r2SCAN gives lattice diffusion of Ir in Ir (remark: this method missed its lab check) a formation energy of an Ir vacancy, E_f^vac of 1.67 eV and an Ir self-interstitial formation energy of 9.38 eV.